crystal & symmetry & case & functional & remark & result \\
\hline
melilite-type Ba2MgGe2O7 & - & small hole polaron & r²SCAN & - & trapping energy 0.82 eV; height of the level above the top of the valence band 2.08 eV; strain energy of the distorted lattice 1.26 eV; barrier height for site-to-site hopping 0.15 eV \\
SrZn11 intermetallic & I41/amd & (101) slab, terminated by 2 Zn, with 2 Zn and 3 Zn beneath & r²SCAN & - & workfunction 4.33 eV \\
Mg2ZnSeS2 & Cmc21 & N substituting for Se (NSe) & HSE & - & acceptor ionization energy (0/-) 0.96 eV; trap depth Ec − Et (0/-) 2.85 eV \\
GdGa0.375Sc0.625O3 & Pnma & random substitutional alloy & r²SCAN & - & average sphere-integrated spin moment magnitude per Gd atom 6.85 Bohr magnetons \\
indium telluride (InTe) & R3m & - & r2SCAN+rVV10 with HSE06 band edges & - & p-type doping limit above the VBM -0.97 eV \\
vysotskite (PdS) & P42/m & Se on S's site, in the growth that favours it most & r2SCAN with HSE06 band edges & - & midgap formation energy 0.11 eV \\
SrBe13 intermetallic & Fm-3c & (111) slab, terminated by 3 Be, with Be beneath and, on the other side, terminated by 3 Be, with Sr beneath & r²SCAN & - & average surface energy of the two slab faces 2.29 J m-2; average isotropic surface stress (positive = tensile) 0.8 N/m \\
NaCaSiO3(OH) & P21 & O vacancy, site 2a at 0.29 0.69 0.29, in the growth that favours it most & r2SCAN with HSE06 band edges & further charges may be stable & defect formation energy at the valence band maximum (q = +2) -1.84 eV; defect formation energy at the valence band maximum (q = +1) 0.89 eV; defect formation energy at the valence band maximum (q = 0) 2.47 eV \\